A neutral Sb-on-Mg antisite in CaMgSb2 (Pmmn) (32-atom cell, from the pure elements) was studied in r2SCAN, where its formation energy equals 2.54 eV.
Within PBEsol, a neutral S vacancy (5-fold site) in CsPS3 (Immm) (40-atom cell, from the pure elements) is found to have a formation energy of 0.89 eV.
A neutral Si vacancy defect (Vac_Si) in Ti6Ge2Si (#157) (54-atom cell, from the pure elements) was studied in PBEsol, where its formation energy equals 2.95 eV.
Within PET-OMat-S (machine-learned potential), neutral antisite Pt on the Nb sublattice (Pt_Nb) in ordered Ta1.5Nb1.5Pt (#155) (32-atom cell, from the pure elements) is found to have a formation energy of -0.31 eV.
Neutral antisite Nb on the Ag sublattice (Nb_Ag) in AgCo4Nb (#216) (24-atom cell, from the pure elements) was studied in HSE06 (remark: doubtful: it includes the strain energy of another functional's geometry), where its formation energy equals -1.58 eV.
Within PBEsol, a neutral Cu vacancy (next to 1 Cu and 4 S) in Ba2LaCu5S6 (C2/m) (42-atom cell, from the pure elements) (remark: doubtful: a label or description may not fit the structure that was computed) is found to have a formation energy of 0.34 eV.
Within r2SCAN, a neutral Ru vacancy defect (Vac_Ru) (next to 9 Al, 1 Ni and 4 Ru) in Al6NiRu3 (#38) (30-atom cell, from the pure elements) is found to have a formation energy of 2.18 eV.
A neutral Ni vacancy defect (Vac_Ni) in InAuNiRh (#216) (32-atom cell, from the pure elements) was studied in MACE-MPA-0 (machine-learned potential), where its formation energy equals 0.07 eV.